When one Ru atom dissolved in the fluorosilicate dielectric (SiOF) with 7% F (charge +1, mean over cells) is calculated with DFT-r2SCAN (remark: not checked against measurements; the glass is a bond-switching model), the overall barrier to travel 10 Å from the most stable position is 0.51 eV. When the reaction O-H* + RuO4 → O* and (RuO4·H)* on TiN(111) ending in a complete oxygen layer at the would-be nitrogen sites, with every third O atom bonded to H (0.93 nm² cell) is calculated with optB88-vdW//r2SCAN+rVV10 (remark: not checked against measurements), the E(adsorbed products) − E(separated reactants) is -4.08 eV. When the reaction O-H* + HfCp2Cl2 → O-Hf(C5H5)Cl2* + CpH (HfCp2Cl2 = dichlorobis(cyclopentadienyl)hafnium) on Cu2O(100) model of the Cu native oxide, with 5.6 bridging OH sites per nm² (1.43 nm² cell) is calculated with optB88-vdW//r2SCAN+rVV10 (remark: r2SCAN+rVV10 missed its lab check on barriers), the E_a from the adsorbed state is 1.32 eV and the transition-state energy referenced to the reactants at infinite separation is 0.13 eV. We ran r2SCAN+rVV10 on an unsupported 6-cation-layer HfO2 (100) slab cleaved from the monoclinic P21/c phase (with 1 × (O replaced by 2 F) on each face per 27 Å² cell) (remark: not checked against measurements) and found that its average net cation charge from Bader analysis in cation layer 1 from the surface, mean of both surfaces is 2.65 e, its average net cation charge from Bader analysis in cation layer 2 from the surface, mean of both surfaces is 2.65 e and its average net cation charge from Bader analysis in cation layer 3 from the surface, mean of both surfaces is 2.65 e. We ran scalar-relativistic Hartree-Fock on an isolated neutral Rb–Nb atom pair (lowest electronic state found, relative to the separate atoms) (remark: not checked against measurements) and found that its interaction potential at an internuclear distance of 0.7 Å is 754.6 eV, its interaction potential at an internuclear distance of 0.8 Å is 479.9 eV, its interaction potential at an internuclear distance of 0.9 Å is 313.8 eV, its interaction potential at an internuclear distance of 1 Å is 208.4 eV, its interaction potential at an internuclear distance of 1.1 Å is 140.6 eV and its interaction potential at an internuclear distance of 1.2 Å is 95.27 eV. When an O atom (neighbours Ga at 1.92 Å (which has 5 O), Zn at 1.92 Å (4 O), Zn at 1.95 Å (4 O), In at 2.41 Å (6 O)) in amorphous indium gallium zinc oxide with an atomic ratio of In:Ga:Zn = 1:2:1 (defect-free, quenched sample 4, 1 eV broadening, energy scale calibrated to ZnO's measured peak) is calculated with LAK with a full core hole on r2SCAN geometries (remark: not checked against measurements; a learned potential made the glass), the absolute height of the 1st of 4 peaks in the oxygen K-edge absorption spectrum is 0.99 Mb, the O K-edge XAS peak cross-section (peak 2 of 4) is 0.71 Mb, the σ_peak (O K-edge XAS, peak 3 of 4) is 0.84 Mb and the O K-edge XAS peak cross-section (peak 4 of 4) is 0.40 Mb. When an O atom (of a hydroxyl; neighbours Ga at 2.09 Å (which has 5 O), Ga at 2.10 Å (5 O), Zn at 2.15 Å (4 O); H at 0.968 Å; 0.97 Å from the defect) at interstitial H (charge +1; as a hydroxyl; nearest metals Ga at 2.4 Å, Ga at 2.5 Å, Ga at 2.5 Å, Ga at 2.6 Å and Zn at 2.8 Å) in amorphous InGaZnO4 with a low mass density of 5.24 g cm⁻³ is calculated with LAK ΔSCF on r2SCAN geometries (remark: a learned potential made the glass; without the cell's charged background, about 0.2 eV higher per unit of positive charge), the O 1s core-level shift (CLS) from the mean O binding energy in the pristine film is 1.84 eV. We ran ωB97M-V//r2SCAN+rVV10 on the reaction Al* + F* + H2(g) → AlH* + HF(g) at a top Al atom (originally bonded to 3 F and 3 O) on fluorinated α-phase Al2O3(0001) with 10.2 F per square nanometre (in a rebuilt form of the surface, 1.37 nm² cell) (remark: not checked against measurements; a state may be metastable; the starting site has a lower form; the surface has many rebuilt forms, and lower ones may exist) and found that its ΔE of ligand uptake is 1.75 eV.